First-principles data

compound	system	theory	Wiberg bond order from Mo to ammonia	lowest Wiberg bond order from Mo to water	highest Wiberg bond order from Mo to water
aqueous [Mo(NH3)(H2O)5]³⁺	octahedral, quartet	ωB97M-V/SMD//B3LYP-D4 with no outer waters	0.45	0.33	0.37